cubic SnN2 (space group #205) | WC | calculated Eg: 1.11 eV
orthorhombic HfZr2VN4 (space group #47), cell parameters taken from HfZr2NbN4 | GAM | calculated Eg: 0.00 eV
rhombohedral CaAu4Sb2 (space group #166) | GGA-PBEsol | calculated Eg: 0.00 eV
monoclinic Hf2Mo2SSe5Te2 (space group #6) | HSE | calculated Eg: 0.00 eV
orthorhombic HfMoGe (space group #62), (010) in-plane biaxial strain of +1%, no out-of-plane cell relaxation | HISS | calculated Eg: 0.00 eV
tetragonal Cu2ZnCl4 (space group #111) | r²SCAN | calculated Eg: 1.70 eV
tetragonal ScTiNbAu (space group #99) | rSCAN | calculated Eg: 0.00 eV
triclinic MgBi2F12 (space group #2) | DFT-LDA | calculated Eg: 2.54 eV